Calculated properties

Formula  Space group  System  Theory  Remark  Calculated Eg [eV]
FePt2Ga  I4/mmm  -  SCAN+rVV10  -  0.00
CaPuO4  R-3m  (11-20)-oriented surface, 3.8 Å film  PBEsol+U+SOC  -  1.06
CuTeSeCl  P2_1/c  -  MS1  -  1.17
Pt2Se3Te  C2/m  -  DFT-HSE06  -  0.00
PdNiAu2Sn6  P2_1/c  -  r2SCAN+rVV10  -  0.00
CdSnZn2Te4  I-4  (100) surface, 16.3 Å film  DFT-HSE06  -  1.45
HfNb2N  P4/nmm  (100)-oriented surface, 9.7 Å film  DFT-HSE06  -  0.00
RbLiO  Pnma  -  DFT-HSE06  -  3.92
MnCu2Zn6  C2/m  (100) surface, 10.5 Å film  DFT-HSE06  not the ground state  0.00
Pb3SSe2  P21/m  (010) surface, 8.5 Å film  vdW-DF-C09  -  1.14
Pb3Sn2SSe4  I4/mmm  (100)-oriented surface, 8.5 Å film  HSEsol  -  1.33
Li2SrSe2  P-3m1  -  HSE12s  -  3.83
xenotime-type ScAsO4  -  -  DFT-r2SCAN  -  4.54
Ni2Al5  C2/c  (001)-oriented surface, 6.6 Å film  DFT-HSE06  -  0.00
BaZn  Pm-3m  (110)-oriented surface, 11.3 Å film  vdW-DF-cx  -  0.00
HfAuN  R-3m  -  vdW-DF-C09  -  0.00
CaYCu2Ga4  Amm2  (110) surface, 7.1 Å film  DFT-HSE06  -  0.00
Zr2NbRh  P4/mmm  (110) surface, 9.3 Å film  r2SCAN+SOC  -  0.00
Y2ScN3  Immm  (010) surface, 9.5 Å film  DFT-r2SCAN  -  0.61
Cs2MoO2S2  C2/c  -  DFT-r2SCAN  -  2.59
ScPdAuZn  F-43m  (110)-oriented surface, 13.5 Å film  DFT-HSE06  -  0.00
FeNi5  Cmmm  (010) surface, 5.2 Å film  DFT-HSE06  -  0.00
Lu5ScRu4Al2  I4/mmm  -  DFT-r2SCAN  -  0.00
GaAlInN3  Cc  -  DFT-r2SCAN  -  1.73